Compound; Space group; Method; Remark; Net moment [μB per atom]
Rb2(NO2)Br; Pbca; HSE06+D3; -; 0.00
spinel CdAl2O4; -; r²SCAN+rVV10; -; 0.00
RbSc(CO3)2; R-3; r²SCAN; -; 0.00
SbSCl; R3m; r²SCAN+rVV10; -; 0.00
Zn5TeS6; P42/mmc; r²SCAN+rVV10; -; 0.00
Na2Ge2O5; P21/c; HSE06; -; 0.00
Ca2Co20CuB6; Fm-3m; r²SCAN; -; 0.99
Hf7Ta2HgGa2C6Bi2; R-3m; r²SCAN+rVV10; -; 0.00
Mg6GeTe8; Imm2; r²SCAN+rVV10; -; 0.00
Si2As2H7; P-1; r²SCAN; -; 0.00
Tl2Ag2GeS4; C222; r²SCAN; -; 0.00
Mg12Pt10Zn3; R3m; r²SCAN; -; 0.00
PbF3; P42/m; HSE06+D3; -; 0.00
ZrCl2; P-1; r²SCAN+rVV10; -; 0.00
Hf13C8N3S3; P3m1; r²SCAN; -; 0.00
K2Ta3Ru8In2Sn5; P4/mmm; r²SCAN+rVV10; -; 0.00
Al4CO4; Cmc21; r²SCAN+rVV10; -; 0.00
Zn5InGaO8; P2/m; r²SCAN; -; 0.00
WMo2N3; P4/mmm; r²SCAN; -; 0.00
RbCa7W7ReO32; P2; r²SCANh; -; 0.00
Zn7PbGe8As16; P1; HSE06; -; 0.00
GeNb2MoS6; P6322; r²SCAN; -; 0.00
BaCu2GeSe4; P3121; r²SCAN; -; 0.00
Ag3AlO4; P-43n; r²SCAN; the magnetic order is undecided; 0.25